DFT results

According to DFT-r2SCAN, wurtzite Al0.75Sc0.25N with 8.33% Hf on the cation sublattice and 8.33% C on the anion sublattice (stress-free, one quasi-random Al32Sc12Hf4C4N44 cell) has a static dielectric constant perpendicular to c at fixed strain of 9.92 and a static relative permittivity ε_r along c at constant strain of 15.68. At the rev-vdW-DF2 level, the band of the bend of OH bonded to three Mg (6 modes per cell) at the reacting site after the step O-H* + MoO2Cl2 → O-MoO2Cl* + HCl on hydroxylated MgO(111), with 13.1 bridging OH per nm² (0.9 nm² cell) (remark: such values missed their lab check in r2SCAN+rVV10; the product may have lower forms; less sure, as it couples to atoms that were held) shows an intensity-weighted mean harmonic frequency of 688 cm-1. According to r2SCAN+rVV10, the reaction Si-O + NH3 → Si-NH2 + H-O of one molecule with one Si-O bond in non-crystalline SiO2 (at one 1.61 Å bond picked as typical, with the attacked Si bonded to 4 O, and the leaving O to 2 Si at an angle of 158° to the bond, in the product) (remark: a learned potential made the glass) has a separation between the Si under attack and the departing O of 3.36 angstrom, a r(Si_attacked–N_molecule) of 1.70 angstrom, a distance d(N–H) between the molecule's N and the H being transferred of 1.89 angstrom and an O(leaving)–H(transferred) distance of 0.98 angstrom. According to DFT-HSE06, tetragonal (P42/nmc) ZrO2 with N on 3.12% of the anion sites and H on 3.12% of the anion sites (stress-free, Zr32O60N2H2 cell) (remark: not checked against measurements) has a theoretical electronic band gap (counting any defect levels) of 4.8 eV. According to DFT-PBEsol, polar orthorhombic Hf0.5Zr0.5O2 (space group 29) with cation-site Al at 6.25% and compensating O vacancies on 1.56% of the O sublattice ((001) film at -1% biaxial strain, one quasi-random Hf15Zr15Al2O63 cell, uniform polarization reversal with the polar and spacer layers swapping roles) (remark: the same calculation in r2SCAN+rVV10 missed its lab check; real films switch at far lower fields) has a forward intrinsic coercive field (maximum-slope estimate from the switching path) of 9.0 MV/cm and an intrinsic coercive field from max. dE/dP along the path, backward switching of 5.0 MV/cm. According to rev-vdW-DF2//r2SCAN+rVV10, the etch step (*Si)GeBr3 + Br(g) → *Si• + GeBr4(g) (Br• breaking the last Ge-Si back bond, from the Ge side) on Si(111) with one H on each top Si atom (1.15 nm² cell) (remark: r2SCAN+rVV10 missed its lab check on barriers; a barrierless path may exist; semilocal DFT tends to lower or remove radicals' barriers; the saddle covers only a later part of the step) has an E(TS) − E(adsorbed state) of 0.16 eV and an effective barrier including desorption, defined as the largest rise from any state to a later state of 0.39 eV. At the r2SCAN+rVV10 level, polar orthorhombic Hf0.5Zr0.5O2 (space group 29) with cation-site Ba at 6.25% and compensating O vacancies on 3.12% of the O sublattice ((111) film at -2% biaxial strain, one quasi-random Hf15Zr15Ba2O62 cell, single domain, axis 1 the long one and 3 along the polarization as counted from fluorite) shows a clamped-ion piezoelectric constant e33 of 0.55 C/m², an ionic contribution to the piezoelectric coefficient e33 of -3.03 C/m² and a clamped-ion component C33 of the elastic tensor of 427 GPa. At the r2SCAN+rVV10 level, Mg/Hf co-substituted wurtzite AlN with cation-site fractions of 16.7% Mg and 16.7% Hf ((0001) film at -1% biaxial strain, one quasi-random Al32Mg8Hf8N48 cell, single domain) (remark: not checked against measurements) shows a piezoelectric stress coefficient e33 of 2.06 C/m², a piezoelectric stress coefficient e31 of -0.71 C/m², a piezoelectric stress coefficient e15 of -0.36 C/m² and an e31,f of -1.69 C/m². At the LAK on r2SCAN geometries level, a Ga atom (neighbours O at 1.83, 1.85, 1.85 and 1.94 Å; nearest metal Zn at 2.86 Å; 4.21 Å from the defect) at an O vacancy holding two H (charge +1; as H2; the missing O was bonded to 2 In and 1 Ga; nearest metals In at 2.1 Å, Ga at 2.3 Å, In at 3.0 Å, Ga at 3.7 Å and Ga at 3.8 Å) in amorphous InGaZnO4 (a-InGaZnO4) (remark: a learned potential made the glass; it may ionize in a larger cell; this form is never the stable one in HSE06) shows an atomic s spin population ρ_s in the PAW sphere of 0.006 electrons, a l = 1 projected spin population in the atom's PAW augmentation sphere of 0.003 electrons and a d contribution to the atomic spin moment inside the PAW sphere of 0.000 electrons. At the optB88-vdW//r2SCAN+rVV10 level, the reaction MoCl5 → MoCl5* (between the inhibitors) at a full inhibitor layer of butanal (bound by butanal → C4H7O* + ½ H2; 3.8 per nm²) on bare Ru(0001) (1.57 nm² cell) (remark: not checked against measurements) shows an energy change of reaction from isolated reactants to adsorbed products of -1.97 eV. According to HSE06 on r2SCAN geometries, InGaZnO4 in the R3m structure with 11.1% Ti occupancy of the Zn positions (dopant density 1.4×10²¹ cm⁻³) (crystal with Ga and Zn in separate layers, periodic array of neutral dopants, at the undoped r2SCAN lattice, no spin-orbit coupling) (remark: this method missed its lab check) has a theoretical energy gap change of the dopant-free host with an equal number of excess electrons in a homogeneous neutralizing background of -0.130 eV, an absorption-edge blueshift for the pristine host with as many added electrons and a uniform compensating background of 1.257 eV, an electron optical effective mass (undoped host, same electron concentration, jellium background) of 0.443 m_0 and an unscreened plasma energy E_p of the undoped host with an equal conduction-electron density on a uniform positive background of 2.06 eV. According to a collision-limit estimate on ωB97M-V//PBE0-D3(BJ), the gas-phase reaction Al(dmae)3 → Al(dmae)2 + dmae (dmae: 2-dimethylaminoethoxo) (remark: not checked against measurements) has a maximum possible log10 k∞ at 200 °C, k∞ in s⁻¹ of -37.6, a maximum possible log10 k∞ at 300 °C, k∞ in s⁻¹ of -27.3 and a maximum possible log10 k∞ at 400 °C, k∞ in s⁻¹ of -20.0.